DFT results

crystal; symmetry; functional; result
MgCdTe2; Pmc21, #26; r2SCAN+rVV10; incompressibility 40 GPa
NbRh; Pmma, #51; r²SCAN; net magnetization 0.0 μB per atom